Compound & Space group & Theory & Mean atomic volume [Å^3/atom] \\
\hline
NaCo2Ge2 & I4/mmm & r²SCAN & 15.5 \\
LuNi2Al3 & P6/mmm & GGA-PBE & 15.6 \\
N2S5O6 & P1 & r2SCAN+D4 & 16.5 \\
LuYS3 & Pnma & r²SCAN & 22.8 \\